Compound  Space group  Theory  Heat of formation [eV per atom]
rhombohedral Al3VO7  R3m  DFT (r2SCAN)  -3.00
tetragonal Pd4PtAlI2  I4/mmm  r2SCAN+rVV10  -0.44